AgIn2Ga2 (P4/mbm, No. 127) by r²SCAN => imaginary part of the dielectric constant due to interband transitions at 3 eV 7.1, imaginary part of the dielectric constant due to interband transitions at 5 eV 2.2
Rh2Ga3 (I4/mmm) by r²SCAN => imaginary part of the dielectric constant due to interband transitions at 0.5 eV 47, imaginary part of the dielectric constant due to interband transitions at 0.75 eV 34, imaginary part of the dielectric constant due to interband transitions at 1 eV 32, imaginary part of the dielectric constant due to interband transitions at 1.25 eV 26, imaginary part of the dielectric constant due to interband transitions at 1.5 eV 20, imaginary part of the dielectric constant due to interband transitions at 2 eV 13
RhTi6S12 (C2/m, No. 12) by r²SCAN => imaginary part of the dielectric constant due to interband transitions at 0.5 eV 31, imaginary part of the dielectric constant due to interband transitions at 0.75 eV 18, imaginary part of the dielectric constant due to interband transitions at 1 eV 12, imaginary part of the dielectric constant due to interband transitions at 1.25 eV 12, imaginary part of the dielectric constant due to interband transitions at 1.5 eV 13, imaginary part of the dielectric constant due to interband transitions at 2 eV 11
SrIr2SiAs (I4mm) by r²SCAN => imaginary part of the dielectric constant due to interband transitions at 3 eV 14, imaginary part of the dielectric constant due to interband transitions at 5 eV 7.5
TiCoIn (Cmcm, No. 63) by r²SCAN => imaginary part of the dielectric constant due to interband transitions at 3 eV 22, imaginary part of the dielectric constant due to interband transitions at 5 eV 8.2
LaPd2Au10 (Fmmm, No. 69) by r²SCAN => imaginary part of the dielectric constant due to interband transitions at 0.5 eV 70, imaginary part of the dielectric constant due to interband transitions at 0.75 eV 61, imaginary part of the dielectric constant due to interband transitions at 1 eV 38, imaginary part of the dielectric constant due to interband transitions at 1.25 eV 26, imaginary part of the dielectric constant due to interband transitions at 1.5 eV 20, imaginary part of the dielectric constant due to interband transitions at 2 eV 18
TaRu2Pt (P4/mmm, No. 123) by r²SCAN => imaginary part of the dielectric constant due to interband transitions at 0.5 eV 60, imaginary part of the dielectric constant due to interband transitions at 0.75 eV 44, imaginary part of the dielectric constant due to interband transitions at 1 eV 29, imaginary part of the dielectric constant due to interband transitions at 1.25 eV 27, imaginary part of the dielectric constant due to interband transitions at 1.5 eV 25, imaginary part of the dielectric constant due to interband transitions at 2 eV 35
YAu2Ga3 (C2/m, No. 12) by r²SCAN => imaginary part of the dielectric constant due to interband transitions at 3 eV 15, imaginary part of the dielectric constant due to interband transitions at 5 eV 5.7
RhPd3Si2 (Pmc21, No. 26) by r²SCAN => imaginary part of the dielectric constant due to interband transitions at 0.5 eV 50, imaginary part of the dielectric constant due to interband transitions at 0.75 eV 31, imaginary part of the dielectric constant due to interband transitions at 1 eV 24, imaginary part of the dielectric constant due to interband transitions at 1.25 eV 26, imaginary part of the dielectric constant due to interband transitions at 1.5 eV 27, imaginary part of the dielectric constant due to interband transitions at 2 eV 18
CuAu5Al (Cmcm) by r²SCAN => imaginary part of the dielectric constant due to interband transitions at 0.5 eV 84, imaginary part of the dielectric constant due to interband transitions at 0.75 eV 62, imaginary part of the dielectric constant due to interband transitions at 1 eV 53, imaginary part of the dielectric constant due to interband transitions at 1.25 eV 35, imaginary part of the dielectric constant due to interband transitions at 1.5 eV 21, imaginary part of the dielectric constant due to interband transitions at 2 eV 15
Ag6AuZn5 (Immm, No. 71) by r²SCAN => imaginary part of the dielectric constant due to interband transitions at 0.5 eV 89, imaginary part of the dielectric constant due to interband transitions at 0.75 eV 26, imaginary part of the dielectric constant due to interband transitions at 1 eV 11, imaginary part of the dielectric constant due to interband transitions at 1.25 eV 5.9, imaginary part of the dielectric constant due to interband transitions at 1.5 eV 4.1, imaginary part of the dielectric constant due to interband transitions at 2 eV 5.9
Mg3Au5 (P4/mmm, No. 123) by r²SCAN => imaginary part of the dielectric constant due to interband transitions at 0.5 eV 68, imaginary part of the dielectric constant due to interband transitions at 0.75 eV 43, imaginary part of the dielectric constant due to interband transitions at 1 eV 37, imaginary part of the dielectric constant due to interband transitions at 1.25 eV 27, imaginary part of the dielectric constant due to interband transitions at 1.5 eV 20, imaginary part of the dielectric constant due to interband transitions at 2 eV 8.9